DFT results

Task: estimate the PET-OMat-S (machine-learned potential) result for Cd3Y2In3 in P-6m2.
Answer: formation energy -0.1 eV/atom

Task: estimate the DFT (LDA) result for a sheet of Hf2ZrTiN4Br4 (+0.75% biaxial strain in its plane).
Answer: E_strained − E_unstrained 1.267 meV per atom and mean in-plane 2D stress (positive = tensile) 1.381 N/m

Q: What does DFT (LDA) give for L11 CoPt (remark: not the ground state)?
A: The average DOS within approximately ±0.4 eV of the Fermi level is 1.478 states/eV per atom and the largest on-site spin moment is 1.766 μ_B.
In experiments on CoPt (CuAuI type, P4/mmm), the ordered moment is 1.6 μB (for Co, atomically ordered).

Q: What does MACE-MPA-0 (machine-learned potential) give for monoclinic Ge2COS in Cc (under biaxial strain of +1.5% in the (001) plane, other dimensions fixed)?
A: The E_strained − E_unstrained is 2.398 meV per atom and the ⟨σ_∥⟩ (tension positive) is 1.356 GPa.